DFT results

Compound; Symmetry; Method; Remark; Result
ordered Mg0.75Zn0.25O; No. 221; PBEsol; -; ε_s 12.7
ordered AlP0.5Sb0.5; No. 160; PBE; without LO-TO splitting; highest Γ-point phonon frequency 404 cm-1